Q: What does RPBE on rescaled r2SCAN geometries give for the Cu_Al-O_i pair in cubic Al (No. 225) (pair at 2.17 Å in a cell of 108 lattice sites, no bridging host atoms, 3 Al in the first shell of O) (remark: not checked against measurements)?
A: The binding energy E_b (positive values indicate an attractive interaction) is -0.278 eV.

Q: What does r2SCAN on HSE06 geometries give for an interstitial rhodium atom (Rh_i) in beta-Si3N4 (charge +2, spin 1/2, about Ci symmetry, nucleus: Si with 4 N at 1.72 to 1.76 Å, 3.5 Å from the atom with the most spin, mean of 2 alike) (remark: the isotropic part lacks core polarization)?
A: The ²⁹Si Fermi contact term is 3.89 MHz and the anisotropic ²⁹Si hyperfine constant b (A∥ = a + 2b) is -0.36 MHz.

Q: What does LAK on r2SCAN geometries give for a Zn atom (bonded to 4 O; 3.67 Å from the defect) at interstitial H (charge -1; as a hydroxyl; nearest metals In at 2.7 Å, In at 2.7 Å, In at 2.7 Å, In at 2.8 Å and Ga at 3.1 Å) in a-InGaZnO (In:Ga:Zn = 3:1:1) (remark: such values missed their lab check; a learned potential made the glass; metals trap two of the electrons, and in HSE06 such forms are almost never as stable as charge +1; includes a lasting rearrangement of the glass)?
A: The zinc-67 quadrupolar coupling C_Q is 12.6 MHz.

Q: What does PBEsol ΔSCF on r2SCAN geometries give for an oxygen–aluminum defect pair (O_C–Al_Si) in 4H-SiC (4H polytype, charge +1, on the Si site with 4 C at 1.88 to 1.89 Å and the C site with 4 Si at 1.88 to 1.90 Å, atom: C with 3 Si at 1.84 to 1.87 Å and 1 Al at 1.94 Å, 1.9 Å from the defect) (remark: such values missed their lab check)?
A: The ΔE_B(C 1s) relative to the same site in the perfect lattice is -0.16 eV and the C 1s XPS chemical shift vs. the mean of all carbon sites in the defect-free crystal is -0.19 eV.